Calculated properties

| crystal | system | method | heat of reaction at 298 K (ΔH) [eV] |
|---|---|---|---|
| the reaction Cu(hfac)(vtms)(g) + [AlI3]2(g) + 2 H2(g) → CuAl(s) + Al(hfac)I2(g) + vtms(g) + 4 HI(g) | hfac: hexafluoroacetylacetonate, vtms: vinyltrimethylsilane, SiC5H12 | CCSD(T) with measured sublimation enthalpies and rev-vdW-DF2's formation energy of the solid | 2.78 |